DFT results

r²SCAN+rVV10 gives one Ag atom on suspended single-layer h-BN with a 21.8° tilt GB made of 5-7 rings, N-N bonded (at its adsorption site for approach from above) a Bader charge of Ag of 0.02 e, a Hirshfeld moment of Ag of 0.83 μB, a net spin moment of 1 μB and a shortest Ag-B distance of 2.70 Å.
r2SCAN meta-GGA gives Ag on Ti's site in TiB2 [P6/mmm] a Bader charge of Ag of 0.31 e, a magnetic moment of Ag of 0.0 μB, a relaxation volume of 5.3 Å³, a shortest Ag-B distance of 2.43 Å and a shortest Ag-Ti distance of 3.02 Å.
r²SCAN+rVV10 gives one Ag atom on free-standing monolayer InSe with one Se vacancy in the upper face (where it lands from above) a Bader charge of Ag of -0.20 e, a Hirshfeld moment of Ag of 0.18 μB, a net spin moment of 1 μB and a shortest Ag-In distance of 2.69 Å.
r2SCAN meta-GGA gives Ag_i in amorphous W4N (optimized from starting points in the largest free-volume pockets, avg. over sites) (remark: a learned potential made the glass) a Bader charge of Ag (at the easiest hop's saddle) of -0.58 e, a Bader volume of Ag (at the easiest hop's saddle) of 16.2 Å³, a magnetic moment of Ag (at the easiest hop's saddle) of 0.0 μB and a distance from Ag to its nearest atom (at the easiest hop's saddle) of 2.36 Å.